First-principles data

Crystal; Case; Functional; Remark; Result
bare amorphous InGaZnO4; band of the symmetric C-H stretch of CH3 bonded to Al (one mode per cell) at the reacting site after the step AlMe2* → AlMe* + Me* (earlier: AlMe3 monomer dissociates at its bond to Me), 1.2 nm² cell; r2SCAN+rVV10; "not checked against measurements; one small patch, and a learned potential made the glass; the product may have lower forms"; IR intensity per cell with the field normal to the surface 0.5 km/mol
otherwise H-terminated Si(110); band of the bend of SiH bonded to three Si (4 modes per cell) at the reacting site before the step SiH3* → SiH* + H2(g) (at two bonded surface atoms (Si-SiH3 and Si-H)), cell area 1.3 nm²; r2SCAN+rVV10; not checked against measurements; IR intensity per cell with the field normal to the surface 2.2 km/mol
α-cristobalite SiO2(101) surface with 4.9 single silanol groups per nm²; "band of the rock of CH3 bonded to Si (the lower in wavenumber of 2 such; one mode per cell) at the reacting site after the step O-H* + SiMe3(NEt2) → O-SiMe2(NEt2)* + CH4, cell area 1.6 nm²"; r2SCAN+rVV10; "not checked against measurements; the product may have lower forms"; IR intensity per cell with the field normal to the surface 1.5 km/mol
monoclinic HfO2(001) surface after amination, with 3.8 bridging NH2 per nm² and 3.8 bridging OH per nm²; "band of the bend of OH bonded to two Hf (the higher in wavenumber of 2 such; one mode per cell) at the reacting site after the step N-H* + SiMe3(NMe2) → N-SiMe3* + HNMe2, cell area 1.1 nm²"; rev-vdW-DF2; "not checked against measurements; the product may have lower forms"; IR intensity per cell with the field normal to the surface 0.2 km/mol
ruthenium(0001) carrying a quarter monolayer of oxygen in hcp hollows, (2×2); band of the symmetric C-H stretch of CH3 bonded to Pt (2 modes per cell) at the reacting site after the step Pt(MeCp)Me3 → Pt(MeCp)Me2* + Me*, cell area 1.0 nm²; r2SCAN+rVV10; "not checked against measurements; the product may have lower forms"; IR intensity per cell with the field normal to the surface 8.1 km/mol
β-Si3N4(0001) with 6.0 NH2/nm² and 6.0 NH/nm²; band of the symmetric C-H stretch of CH3 bonded to C (2 modes per cell) at the reacting site before the step N-Hf(NH2)(NEtMe)2* + NH3 → N-Hf(NH2)2(NEtMe)* + HNEtMe (earlier: Hf(NEtMe)4 binds at N-H and loses NEtMe as HNEtMe, then NH3 replaces the grafted group's NEtMe with NH2, releasing HNEtMe), cell area 1.5 nm²; DFT-PBEsol; "not checked against measurements; rough, from few k-points"; infrared intensity per cell, sum of the two in-plane polarizations 81 km/mol
bare (111)-oriented Ir; "band of the rock of CH3 bonded to C (mixed with the twist of CH2 bonded to C and Ir; the lower in wavenumber of 2 such; 2 modes per cell) at the reacting site before the step Et* + H* → C2H6 (earlier: C2H6 dissociates at a bond to H), cell area 1.0 nm²"; rev-vdW-DF2; not checked against measurements; IR intensity per cell with the field normal to the surface 3.2 km/mol